We ran HSE06 on GeBi4Te7 in P-3m1, trigonal (+1.5% shear strain between [1-100] and [0001]) and found that its calculated smallest direct gap is 0.947 eV. Experimentally, unstrained GeBi4Te7 (P-3m1) has a band gap of 0.21 eV (electrical resistivity).

When MgInAlSe2S2 in C2, monoclinic is calculated with GGA-PBEsol, the volume is 25.1 Å³ per atom.

We ran PET-OMat-S (machine-learned potential) on Ca4CuZn in P4/mmm, tetragonal and found that its bulk modulus is 25 GPa.

We ran AK13 on Ag2SiSe3 in C2/c, monoclinic (remark: doubtful) and found that its hole mass (harmonic mean over directions) is 1.228 m_e.